Relaxed structures from a DFT study of Co on Si's site at the 30° Shockley partial in Si (Fd-3m)

They can include metastable forms and reference structures, such as a clean host or a free molecule. Learned potentials proposed many of the starting structures, and made any amorphous part.

The defect in the dipole's cell (CoSi575, charge +1, net moment 1.5 μB), relaxed in r2SCAN:
576
Lattice="20.5541 -18.8822 0.9265 19.5229 18.8822 -0.7957 0 0 15.3992" pbc="T T T"
Si 11.989 9.036 -0.312
Si 27.568 9.822 -0.275
Si 25.391 6.656 -0.19
Si 25.366 9.009 -0.193
Si 14.23 9.812 -0.199
Si 14.253 12.18 -0.177
Si 16.553 3.532 -0.084
Si 23.236 3.522 -0.079
Si 16.5 5.889 -0.15
Si 23.178 5.876 -0.131
Si 18.726 6.665 -0.125
Si 18.706 9.023 -0.139
Si 20.93 9.803 -0.139
Si 20.938 12.161 -0.109
Si 23.157 12.946 -0.139
Si 16.496 12.953 -0.116
Si 23.193 15.304 -0.069
Si 21.026 2.738 -0.048
Si 16.554 15.313 -0.041
Si 18.795 16.105 -0.02
Si 12.38 -0.409 0.141
Si 18.925 -0.398 0.083
Si 14.553 0.392 0.07
Si 21.136 0.383 0.06
Si 12.422 -2.776 0.265
Si 25.737 -2.771 0.283
Si 28.086 -6.664 0.423
Si 10.287 -6.034 0.43
Si 10.283 -3.725 0.433
Si 8.047 -6.728 0.548
Si 30.32 -5.849 0.535
Si 30.327 -3.463 0.5
Si 5.875 -2.772 0.665
Si 32.596 -2.722 0.845
Si 5.951 -0.39 0.843
Si 3.785 0.411 0.936
Si 39.534 -0.407 1.059
Si 37.337 0.396 1.107
Si 4.063 2.765 1.163
Si 6.331 3.531 1.243
Si 32.808 -0.379 1.275
Si 6.376 5.896 1.324
Si 33.108 3.603 1.423
Si 33.13 5.942 1.472
Si 8.626 6.648 1.525
Si 30.902 2.856 1.628
Si 28.703 6.702 1.588
Si 28.688 9.044 1.618
Si 10.875 9.836 1.593
Si 9.185 -0.621 1.715
Si 10.95 2.697 1.683
Si 26.574 3.48 1.735
Si 13.135 5.884 1.685
Si 26.519 5.852 1.707
Si 15.355 9.031 1.739
Si 24.255 9.794 1.739
Si 24.36 2.729 1.842
Si 13.174 3.52 1.765
Si 19.844 5.879 1.808
Si 15.367 6.668 1.761
Si 22.063 6.659 1.793
Si 22.038 9.014 1.782
Si 17.588 9.808 1.783
Si 24.253 12.145 1.768
Si 17.604 12.169 1.812
Si 19.834 12.951 1.824
Si 17.682 2.744 1.864
Si 19.901 3.523 1.866
Si 19.885 15.31 1.899
Si 22.11 16.106 1.878
Si 15.6 -0.397 2.043
Si 22.272 -0.408 1.984
Si 28.822 -0.413 1.952
Si 11.246 0.371 2.039
Si 17.808 0.391 2.004
Si 24.479 0.376 1.955
Si 17.957 -16.118 2.09
Si 20.183 -15.323 2.074
Si 20.174 -3.538 2.121
Si 15.726 -2.752 2.131
Si 22.391 -2.76 2.132
Si 20.237 -12.964 2.151
Si 15.818 -12.161 2.2
Si 22.467 -12.182 2.17
Si 15.82 -9.811 2.228
Si 22.484 -9.821 2.202
Si 18.036 -9.029 2.194
Si 18.013 -6.674 2.183
Si 24.705 -6.684 2.235
Si 13.569 -5.906 2.241
Si 20.231 -5.894 2.177
Si 13.526 -3.552 2.192
Si 26.9 -3.539 2.243
Si 11.386 -9.07 2.34
Si 24.717 -9.045 2.253
Si 26.936 -5.899 2.321
Si 9.169 -2.881 2.324
Si 30.876 0.601 2.259
Si 29.2 -9.853 2.414
Si 11.374 -6.73 2.365
Si 29.128 -2.725 2.353
Si 31.451 -6.667 2.487
Si 6.941 -5.955 2.491
Si 6.959 -3.616 2.541
Si 33.699 -5.908 2.67
Si 33.746 -3.543 2.747
Si 7.253 0.368 2.695
Si 36.011 -2.776 2.82
Si 2.712 -0.406 2.852
Si 0.519 0.398 2.903
Si 36.283 -0.42 3.033
Si 34.117 0.381 3.12
Si 7.477 2.708 3.152
Si 34.197 2.761 3.297
Si 32.027 6.716 3.414
Si 9.748 3.435 3.54
Si 29.792 3.71 3.517
Si 9.752 5.826 3.484
Si 29.788 6.02 3.528
Si 11.992 9.029 3.546
Si 11.988 6.649 3.586
Si 25.403 6.651 3.643
Si 25.373 9.008 3.646
Si 27.582 9.808 3.568
Si 14.318 2.741 3.733
Si 27.657 2.754 3.692
Si 16.494 5.885 3.703
Si 23.187 5.876 3.713
Si 18.722 6.663 3.727
Si 18.705 9.023 3.711
Si 14.231 9.812 3.656
Si 20.93 9.804 3.71
Si 14.252 12.181 3.682
Si 20.942 12.164 3.74
Si 23.165 12.949 3.708
Si 16.494 12.952 3.742
Si 27.697 0.389 3.84
Si 21.032 2.739 3.798
Si 16.547 3.526 3.77
Si 23.243 3.521 3.766
Si 16.548 15.312 3.821
Si 23.213 15.308 3.776
Si 18.786 16.104 3.838
Si 18.956 -0.396 3.924
Si 25.525 -0.408 3.927
Si 21.16 0.385 3.904
Si 21.273 -16.116 3.994
Si 16.879 -15.316 4.038
Si 23.515 -15.323 4.02
Si 19.056 -2.751 4.035
Si 12.23 -0.425 4.048
Si 14.445 0.39 3.954
Si 16.916 -12.959 4.108
Si 23.575 -12.963 4.099
Si 19.135 -12.174 4.085
Si 19.144 -9.816 4.116
Si 21.368 -9.035 4.124
Si 21.349 -6.678 4.111
Si 16.902 -5.892 4.108
Si 23.574 -5.902 4.143
Si 16.847 -3.538 4.057
Si 23.523 -3.545 4.079
Si 12.416 -2.772 4.122
Si 25.743 -2.754 4.126
Si 25.817 -12.188 4.166
Si 12.507 -9.835 4.238
Si 25.843 -9.821 4.192
Si 14.712 -9.029 4.162
Si 14.692 -6.679 4.155
Si 28.083 -9.043 4.312
Si 28.092 -6.665 4.269
Si 10.244 -5.914 4.286
Si 10.224 -3.553 4.296
Si 30.347 -3.466 4.324
Si 8.044 -6.727 4.397
Si 30.331 -5.85 4.374
Si 5.915 -2.79 4.507
Si 6.127 -0.428 4.633
Si 32.631 -2.738 4.668
Si 3.916 0.392 4.742
Si 30.934 0.61 4.713
Si 32.985 -0.405 5.018
Si 39.494 -0.409 4.95
Si 37.304 0.396 5.012
Si 4.081 2.756 5.003
Si 6.344 3.521 5.078
Si 33.134 3.615 5.24
Si 6.384 5.889 5.166
Si 33.141 5.952 5.316
Si 30.934 2.867 5.35
Si 8.63 6.647 5.371
Si 10.873 9.843 5.444
Si 10.922 2.684 5.549
Si 13.125 5.876 5.544
Si 28.695 6.729 5.485
Si 28.687 9.064 5.491
Si 13.159 3.506 5.623
Si 26.543 3.547 5.611
Si 26.501 5.898 5.576
Si 15.361 6.662 5.613
Si 22.067 6.658 5.64
Si 15.353 9.026 5.591
Si 22.039 9.012 5.63
Si 17.587 9.804 5.634
Si 24.256 9.788 5.583
Si 24.25 12.14 5.619
Si 28.991 -0.365 5.683
Si 17.69 2.746 5.712
Si 24.347 2.743 5.703
Si 19.908 3.524 5.714
Si 19.849 5.88 5.656
Si 17.607 12.165 5.663
Si 19.837 12.95 5.674
Si 19.892 15.309 5.745
Si 22.119 16.106 5.72
Si 17.84 0.394 5.835
Si 24.441 0.389 5.841
Si 17.954 -16.116 5.95
Si 20.181 -15.319 5.932
Si 15.639 -0.396 5.854
Si 22.247 -0.403 5.861
Si 20.236 -12.96 6.004
Si 15.827 -12.153 6.045
Si 22.466 -12.174 6.023
Si 18.039 -9.024 6.046
Si 18.014 -6.671 6.037
Si 20.232 -5.891 6.029
Si 13.534 -3.552 6.041
Si 20.177 -3.536 5.973
Si 15.733 -2.751 5.974
Si 22.393 -2.756 5.983
Si 11.091 0.352 5.988
Si 15.824 -9.804 6.078
Si 22.488 -9.813 6.053
Si 24.721 -9.033 6.104
Si 24.716 -6.67 6.083
Si 13.576 -5.905 6.084
Si 26.92 -3.512 6.083
Si 11.388 -9.064 6.166
Si 11.379 -6.728 6.167
Si 26.95 -5.879 6.163
Si 29.155 -2.69 6.161
Si 29.201 -9.852 6.263
Si 31.445 -6.658 6.339
Si 6.935 -5.959 6.344
Si 9.143 -2.871 6.301
Si 6.942 -3.621 6.419
Si 33.691 -5.9 6.527
Si 33.732 -3.533 6.61
Si 7.089 0.397 6.647
Si 35.993 -2.767 6.678
Si 2.772 -0.406 6.656
Si 0.575 0.398 6.724
Si 36.165 -0.403 6.922
Si 9.141 -0.618 6.957
Si 33.967 0.424 7.015
Si 7.447 2.727 7.023
Si 34.163 2.786 7.151
Si 29.849 3.569 7.34
Si 9.745 5.835 7.339
Si 32.032 6.724 7.26
Si 9.732 3.446 7.397
Si 29.829 5.923 7.365
Si 11.98 6.661 7.441
Si 11.985 9.045 7.402
Si 27.568 9.828 7.422
Si 27.664 2.773 7.525
Si 25.386 6.672 7.508
Si 25.364 9.021 7.504
Si 14.229 9.814 7.505
Si 14.25 12.181 7.53
Si 27.84 0.428 7.595
Si 14.333 2.74 7.579
Si 16.555 3.533 7.618
Si 23.236 3.525 7.626
Si 16.501 5.89 7.552
Si 23.178 5.88 7.57
Si 18.728 6.665 7.576
Si 18.707 9.023 7.562
Si 20.932 9.803 7.561
Si 20.939 12.161 7.592
Si 23.159 12.943 7.56
Si 16.494 12.954 7.589
Si 23.193 15.302 7.631
Si 25.638 -0.391 7.735
Si 21.027 2.74 7.655
Si 16.551 15.314 7.666
Si 18.794 16.105 7.684
Si 21.287 -16.116 7.839
Si 12.38 -0.408 7.842
Si 18.934 -0.394 7.795
Si 14.554 0.392 7.772
Si 21.148 0.386 7.781
Si 16.863 -15.315 7.891
Si 23.527 -15.323 7.861
Si 23.581 -12.962 7.943
Si 19.133 -12.172 7.936
Si 16.845 -3.532 7.909
Si 23.538 -3.532 7.925
Si 19.056 -2.749 7.888
Si 16.912 -12.957 7.959
Si 25.823 -12.191 8.011
Si 19.148 -9.813 7.967
Si 25.846 -9.821 8.039
Si 14.71 -9.028 8.012
Si 21.372 -9.03 7.974
Si 14.684 -6.678 8.008
Si 21.358 -6.671 7.96
Si 16.896 -5.887 7.96
Si 23.585 -5.891 7.991
Si 12.422 -2.775 7.965
Si 25.764 -2.741 7.969
Si 12.495 -9.813 8.087
Si 28.089 -6.655 8.118
Si 10.288 -6.032 8.129
Si 10.283 -3.723 8.132
Si 28.083 -9.036 8.16
Si 8.047 -6.723 8.246
Si 30.321 -5.825 8.222
Si 30.327 -3.435 8.171
Si 5.876 -2.773 8.365
Si 32.6 -2.713 8.53
Si 5.951 -0.391 8.544
Si 3.785 0.411 8.639
Si 39.538 -0.408 8.771
Si 37.342 0.397 8.826
Si 32.844 -0.37 8.937
Si 4.063 2.766 8.864
Si 6.331 3.533 8.944
Si 6.377 5.899 9.024
Si 33.121 3.621 9.112
Si 33.139 5.958 9.167
Si 8.626 6.655 9.226
Si 30.908 2.909 9.302
Si 28.704 6.727 9.292
Si 28.689 9.063 9.32
Si 10.865 9.869 9.301
Si 9.185 -0.622 9.413
Si 10.95 2.697 9.383
Si 13.135 5.885 9.387
Si 26.511 5.903 9.42
Si 15.355 9.033 9.441
Si 24.256 9.794 9.443
Si 13.174 3.52 9.466
Si 26.557 3.553 9.455
Si 19.846 5.88 9.51
Si 15.367 6.67 9.461
Si 22.065 6.66 9.496
Si 22.04 9.014 9.483
Si 17.588 9.809 9.483
Si 24.255 12.145 9.47
Si 17.603 12.17 9.514
Si 19.834 12.951 9.525
Si 28.845 -0.349 9.578
Si 17.684 2.745 9.565
Si 24.366 2.743 9.551
Si 19.904 3.524 9.569
Si 19.884 15.31 9.601
Si 22.11 16.105 9.579
Si 15.601 -0.397 9.745
Si 22.322 -0.394 9.702
Si 11.245 0.371 9.738
Si 17.81 0.392 9.709
Si 24.548 0.393 9.681
Si 17.961 -16.116 9.791
Si 20.187 -15.32 9.775
Si 20.189 -3.528 9.821
Si 15.727 -2.751 9.831
Si 22.411 -2.748 9.833
Si 30.91 0.643 9.831
Si 20.24 -12.961 9.852
Si 15.827 -12.151 9.898
Si 22.469 -12.176 9.87
Si 15.826 -9.802 9.927
Si 22.489 -9.815 9.902
Si 18.042 -9.021 9.894
Si 18.021 -6.667 9.883
Si 24.714 -6.67 9.932
Si 13.572 -5.902 9.941
Si 20.24 -5.885 9.876
Si 13.528 -3.549 9.892
Si 26.913 -3.512 9.938
Si 11.39 -9.06 10.041
Si 24.721 -9.034 9.952
Si 26.944 -5.877 10.015
Si 9.169 -2.881 10.024
Si 29.128 -2.664 10.019
Si 29.198 -9.843 10.114
Si 11.376 -6.723 10.066
Si 31.43 -6.616 10.2
Si 6.942 -5.956 10.192
Si 6.96 -3.617 10.241
Si 33.689 -5.894 10.372
Si 7.254 0.368 10.394
Si 33.726 -3.531 10.451
Si 35.998 -2.772 10.523
Si 2.713 -0.407 10.556
Si 0.52 0.399 10.611
Si 36.258 -0.418 10.746
Si 34.082 0.387 10.829
Si 7.477 2.709 10.852
Si 34.192 2.764 10.991
Si 32.037 6.726 11.113
Si 9.748 3.437 11.239
Si 29.806 3.742 11.208
Si 9.752 5.829 11.182
Si 29.798 6.044 11.227
Si 11.987 9.04 11.242
Si 11.986 6.657 11.284
Si 27.583 9.809 11.276
Si 14.319 2.739 11.431
Si 27.674 2.795 11.373
Si 16.495 5.885 11.402
Si 23.188 5.877 11.418
Si 18.723 6.664 11.426
Si 25.402 6.662 11.364
Si 18.706 9.023 11.41
Si 25.372 9.015 11.358
Si 14.227 9.819 11.354
Si 20.931 9.804 11.411
Si 14.245 12.189 11.381
Si 20.944 12.163 11.439
Si 23.167 12.948 11.41
Si 16.489 12.955 11.442
Si 21.036 2.74 11.501
Si 16.546 3.527 11.469
Si 23.247 3.523 11.474
Si 16.54 15.316 11.522
Si 23.215 15.308 11.476
Si 18.781 16.105 11.538
Si 18.968 -0.394 11.624
Si 21.177 0.387 11.606
Si 27.89 0.448 11.563
Si 21.273 -16.115 11.696
Si 16.877 -15.315 11.735
Si 23.515 -15.32 11.72
Si 19.061 -2.748 11.733
Si 12.227 -0.426 11.747
Si 25.667 -0.375 11.662
Si 14.442 0.389 11.652
Si 16.916 -12.958 11.808
Si 23.576 -12.96 11.799
Si 19.136 -12.17 11.785
Si 19.148 -9.811 11.816
Si 21.373 -9.028 11.823
Si 21.359 -6.668 11.81
Si 16.906 -5.888 11.808
Si 23.587 -5.886 11.843
Si 16.852 -3.535 11.755
Si 23.548 -3.526 11.779
Si 12.415 -2.772 11.822
Si 25.776 -2.729 11.834
Si 25.818 -12.183 11.866
Si 12.513 -9.826 11.938
Si 25.844 -9.814 11.891
Si 14.717 -9.023 11.861
Si 14.695 -6.675 11.855
Si 28.084 -9.03 12.012
Si 28.087 -6.646 11.97
Si 10.245 -5.913 11.988
Si 10.224 -3.552 11.996
Si 8.046 -6.726 12.1
Si 30.299 -5.77 12.093
Si 30.293 -3.332 12.064
Si 5.917 -2.791 12.207
Si 6.13 -0.428 12.332
Si 30.793 0.601 12.256
Si 32.607 -2.716 12.374
Si 3.921 0.392 12.442
Si 32.88 -0.38 12.712
Si 39.481 -0.408 12.654
Si 37.284 0.397 12.72
Si 4.082 2.756 12.702
Si 6.345 3.522 12.777
Si 33.119 3.595 12.934
Si 6.385 5.891 12.864
Si 30.917 2.829 13.03
Si 33.131 5.937 13.015
Si 8.63 6.65 13.069
Si 10.869 9.856 13.137
Si 10.922 2.684 13.247
Si 13.125 5.874 13.237
Si 28.702 6.715 13.194
Si 28.689 9.054 13.196
Si 13.158 3.505 13.319
Si 26.566 3.515 13.322
Si 26.512 5.876 13.286
Si 15.36 6.662 13.31
Si 22.066 6.659 13.341
Si 15.353 9.026 13.287
Si 22.039 9.013 13.331
Si 17.587 9.804 13.331
Si 24.255 9.791 13.291
Si 24.25 12.141 13.323
Co 29.033 -0.375 13.369
Si 17.688 2.746 13.41
Si 24.36 2.736 13.406
Si 19.906 3.525 13.414
Si 19.848 5.88 13.356
Si 17.607 12.165 13.359
Si 19.837 12.95 13.371
Si 19.892 15.309 13.442
Si 22.119 16.106 13.418
Si 15.636 -0.398 13.549
Si 17.835 0.393 13.527
Si 24.484 0.382 13.538
Si 20.176 -15.319 13.632
Si 22.276 -0.403 13.555
Si 17.947 -16.117 13.65
Si 20.234 -12.96 13.704
Si 15.819 -12.162 13.745
Si 22.465 -12.173 13.722
Si 18.037 -9.028 13.745
Si 18.014 -6.673 13.736
Si 20.232 -5.892 13.728
Si 13.534 -3.554 13.74
Si 20.179 -3.536 13.671
Si 15.732 -2.752 13.672
Si 22.398 -2.756 13.681
Si 11.091 0.352 13.687
Si 15.82 -9.81 13.778
Si 22.487 -9.812 13.752
Si 24.721 -9.031 13.804
Si 24.716 -6.666 13.784
Si 13.576 -5.907 13.784
Si 26.921 -3.505 13.799
Si 11.389 -9.068 13.867
Si 11.378 -6.731 13.868
Si 26.951 -5.876 13.871
Si 29.2 -9.848 13.96
Si 31.433 -6.637 14.031
Si 6.935 -5.959 14.047
Si 9.143 -2.871 14.002
Si 29.114 -2.585 13.994
Si 6.942 -3.621 14.12
Si 33.683 -5.891 14.226
Si 33.719 -3.523 14.31
Si 7.09 0.397 14.346
Si 35.981 -2.764 14.378
Si 2.773 -0.406 14.352
Si 0.577 0.398 14.418
Si 36.114 -0.397 14.618
Si 9.142 -0.618 14.658
Si 33.892 0.425 14.719
Si 7.448 2.727 14.721
Si 34.145 2.781 14.855
Si 29.848 3.503 15.044
Si 9.745 5.833 15.036
Si 32.024 6.702 14.961
Si 9.732 3.445 15.095
Si 29.828 5.875 15.068
Si 11.983 6.655 15.133
Si 27.691 2.632 15.198
Si 27.888 0.223 15.276
Si 14.331 2.739 15.277
Si 21.285 -16.116 15.537
Si 25.631 -0.426 15.455
Si 16.85 -15.321 15.591
Si 23.525 -15.324 15.559
Si 23.58 -12.964 15.642
Si 19.127 -12.178 15.636
Si 23.517 -3.551 15.628
Si 16.841 -3.536 15.607
Si 19.051 -2.752 15.584
Si 16.904 -12.963 15.659
Si 25.822 -12.194 15.71
Si 19.142 -9.82 15.666
Si 25.843 -9.825 15.738
Si 14.704 -9.038 15.712
Si 21.366 -9.038 15.674
Si 14.681 -6.686 15.707
Si 21.349 -6.681 15.66
Si 16.892 -5.893 15.659
Si 23.574 -5.905 15.693
Si 12.49 -9.83 15.787
Si 28.082 -9.044 15.86
